## cubic AlPtLi2 (F-43m), face: (1 1 0), rich: Li
r2SCAN results
minimum surface energy over (110) terminations at the highest allowed lithium chemical potential: 0.74 J/m²